First-principles data

BaPdGa [P-6m2] / rSCAN / N(E) within ~0.2 eV of EF 0.826 states/eV per atom / average Fermi velocity 4.132 10⁵ m/s
Sn3CSi2 [Imm2] / SG4 (remark: doubtful: it relaxed to a cell whose proportions differ from the given one's by over 8%) / formation energy from the elements 0.4 eV/atom
scandium gallium phosphide Sc2GaP [R-3m] / LDA / N(E) within ~0.2 eV of EF 0.463 states/eV per atom / average Fermi velocity 4.936 10⁵ m/s
vanadium tungsten boride V2WB6 [R-3m] / PBEsol / stiffness matrix element C33 495.1 GPa / stiffness matrix element C44 211.1 GPa / polycrystalline Poisson's ratio ν (Hill average) 0.217 / longitudinal wave speed cL in a polycrystal 8.701 km s⁻¹ / isotropic aggregate VS 5.228 km s⁻¹ / elastic Debye temperature θD 859.7 K